According to DFT (LDA), Pt5Si4 (space group P2_1/m) has a volume of 15 Å³ per atom.